Computed values

r2SCAN with HSE06 band edges gives an erbium arsenide/SiGe(110) Schottky contact (remark: this method failed its lab check; 4f levels left out) an n-type SBH of 0.65 eV and a p-type SBH of 0.38 eV.

HSE06 hybrid DFT gives Ge in place of Ga at the interface of Pt(311) on GaN(10-10) (2.02×10¹⁴ per cm²) (remark: the reference site may not be converged; a lone dopant may differ; an idealized interface; the same calculation in r2SCAN failed its lab check on Si and Ge) an E(solute at interface) − E(solute in bulk GaN) of -1.92 eV.